Calculated properties

Calculations on Si2Cl6 adsorbed on Si(100)-(2×1) with H-Si-Si-H surface dimers (one H per dimer atom) (surface cell area 1.18 nm²) with optB88-vdW//r²SCAN+rVV10 (remark: not checked against measurements) yield an E_ads of the molecule (negative = bound) of -0.65 eV.